DFT results

orthorhombic Cd(NH2)I (space group #25) was studied in r2SCAN+rVV10, where its volumetric mass density equals 4.66 g cm⁻³ and its atomisation energy per atom equals 2.86 eV/atom.
hexagonal NaBaP (space group #194) was studied in r2SCAN+rVV10, where its volumetric mass density equals 3.77 g cm⁻³, its formation energy with respect to competing phases equals 53 meV/atom and its atomisation energy per atom equals 3.24 eV/atom.
Within GGA-PBE, hexagonal Ca5Ir9B2Sb2 (space group #187) is found to have a volumetric mass density of 11.59 g cm⁻³, a formation energy with respect to competing phases of 13 meV/atom, an atomisation energy per atom of 5.74 eV/atom and a D(EF) of 0.43 per eV per atom.
CaPt3GeB (space group P6/mmm) (no spin) was studied in r²SCAN, where its volumetric mass density equals 12.10 g cm⁻³, its atomisation energy per atom equals 5.55 eV/atom and its D(EF) equals 0.49 per eV per atom.